SCAN run on Ti₃O₅ (trititanium pentoxide) (space group C2/m, #12), -1% biaxial strain in the (100) plane (remark: doubtful) finished: DOS near EF (about ±0.4 eV) = 0.378 states/eV per atom
optB88-vdW run on O8 Ti2 V1 W1 (space group Cmmm, #65) (remark: not the ground state) finished: DOS near EF (about ±0.4 eV) = 0.487 states/eV per atom, DOS spin polarization near EF = 45.47 %, highest spin magnetic moment among all atomic sites = 1.925 μ_B
PBE+rVV10L run on GeSi2C2Sn (space group P3m1), +0.75% biaxial strain in the (0001) plane finished: DOS near EF (about ±0.4 eV) = 0.107 states/eV per atom
LDA run on Mn3 O8 V1 (space group Pmmm, #47), +1.5% biaxial strain in the (010) plane, other dimensions held finished: DOS near EF (about ±0.4 eV) = 0.354 states/eV per atom, DOS spin polarization near EF = 9.55 %, highest spin magnetic moment among all atomic sites = 2.557 μ_B
PBE run on Ag3 Au7 Bi3 Sn2 (space group P3m1, #156), at 4.5 GPa finished: DOS near EF (about ±0.4 eV) = 0.344 states/eV per atom
PBE+D3(BJ) run on Nb2 S2 Se1 Te1 (space group P3m1, #156), P3m1 order with 27% unlike pairs (remark: doubtful) finished: DOS near EF (about ±0.4 eV) = 0.794 states/eV per atom
PBE run on Re2 S1 Se3 (space group P6̄m2, #187), on the lattice of W2SSe3 finished: DOS near EF (about ±0.4 eV) = 0.822 states/eV per atom, highest spin magnetic moment among all atomic sites = 0.000 μ_B
PBEsol run on C5 Ti8 (space group R3̄m, #166), +3% biaxial strain in the (0001) plane finished: DOS near EF (about ±0.4 eV) = 0.512 states/eV per atom, total energy per atom referenced to zero strain = 26.87 meV per atom, average in-plane stress (tensile positive) = 11.39 GPa
PBEsol run on C1 P2 V4 (space group P6̄2m, #189), -4.5% uniaxial strain along [11-20] finished: DOS near EF (about ±0.4 eV) = 0.616 states/eV per atom
rev-vdW-DF2 run on Ca1 In2 (space group P6₃/mmc, #194) finished: DOS near EF (about ±0.4 eV) = 0.185 states/eV per atom
PBEsol run on Al2 B6 Ru1 (space group R3̄m, #166), R-3m order with 67% unlike pairs finished: DOS near EF (about ±0.4 eV) = 0.408 states/eV per atom
PBE run on Al8 C3 Si3 (space group Cm, #8) finished: DOS near EF (about ±0.4 eV) = 0.190 states/eV per atom
optB88-vdW run on Pt4 Se7 Te1 (space group Cm, #8) (remark: doubtful: it relaxed to a cell whose proportions differ from the given one's by over 8%) finished: DOS near EF (about ±0.4 eV) = 0.277 states/eV per atom
rev-vdW-DF2 run on B1 In1 N2 (space group Cm, #8) finished: DOS near EF (about ±0.4 eV) = 0.074 states/eV per atom
GFN1-xTB (tight binding) run on Mo1 Nb2 S8 W1 (space group Cm, #8), -3.6% biaxial strain in the (100) plane finished: DOS near EF (about ±0.4 eV) = 0.622 states/eV per atom
PBE run on Mo1 N2 W1 (space group P3̄m1, #164) (remark: doubtful: the cells may differ in a second way, such as a distortion that only some of them made, so their differences needn't come from the stated change) finished: DOS near EF (about ±0.4 eV) = 0.463 states/eV per atom, ΔE vs. Cm order = 12.37 meV per atom